Computed values

compound, space group, method, enthalpy of formation [eV atom⁻¹], experiment
Cd4TeSe3, P-4m2, r2SCAN+rVV10, -0.66, -
Cs₃NiCl₅, I4/mcm, r2SCAN+U+rVV10, -1.82, -
FeScAlVN₄, P4mm, r²SCAN, -1.13, -
MnSi2Bi, C2/m, r2SCAN+rVV10, -0.14, -
CrMoN₂, P-3m1, r²SCAN, -0.63, -
manganese bromide, R-3, r2SCAN+U+rVV10, -1.22, "MnBr2 (hexagonal, P-3m1): formation enthalpy -384.9 kJ/mol (298 K)"
Ba₃O₂(O₂), Cmcm, r²SCAN, -2.41, -
Ba₂SmMgN₃, C2/m, r²SCAN, -0.95, -